crystal; space group; case; method; remark; result
L12 Pd₃Au; -; -1% isotropic strain within the (110) plane; PBE; -; "average DOS within approximately ±0.2 eV of the Fermi level 1.310 states/eV per atom; ΔE vs. the undeformed cell 2.325 meV atom⁻¹; mean in-plane stress (negative in compression) -2.284 GPa"
Mn6AgZnN2; P4/mmm; -; LDA; -; "average DOS within approximately ±0.2 eV of the Fermi level 1.010 states/eV per atom; spin polarization ratio near the Fermi energy -14.79 %; highest spin magnetic moment among all atomic sites 2.680 Bohr magnetons"
MnCoNi₄Al₄; P4mm; -; PBE; -; "average DOS within approximately ±0.2 eV of the Fermi level 0.489 states/eV per atom; spin polarization ratio near the Fermi energy 4.34 %; highest spin magnetic moment among all atomic sites 3.237 Bohr magnetons"
Sn₃As₂; Pn3̄m; at p = 1 GPa; PBEsol; doubtful: the k-mesh, or the interpolation on it, may be too coarse; average DOS within approximately ±0.2 eV of the Fermi level 0.285 states/eV per atom
Ni4N; P-43m; +2% biaxial strain in the (001) plane; PBEsol; -; "average DOS within approximately ±0.2 eV of the Fermi level 0.882 states/eV per atom; ΔE vs. the undeformed cell 0.331 meV atom⁻¹; mean in-plane stress (negative in compression) 0.289 GPa"
BiVTe₄; P2/m; -; PBEsol; -; "average DOS within approximately ±0.2 eV of the Fermi level 0.590 states/eV per atom; spin polarization ratio near the Fermi energy 36.40 %; highest spin magnetic moment among all atomic sites 1.087 Bohr magnetons"
D03 Fe₃Ni; -; at p = 12 GPa; PBEsol; doubtful; average DOS within approximately ±0.2 eV of the Fermi level 1.300 states/eV per atom
epsilon-Fe; -; applied [11̄00]–[112̄0] shear of +2.25%; PBE; -; "average DOS within approximately ±0.2 eV of the Fermi level 1.138 states/eV per atom; average band velocity magnitude at E_F 3.909 10⁵ m/s; ΔE vs. the undeformed cell 2.979 meV atom⁻¹; shear stress σ_s 4.103 GPa"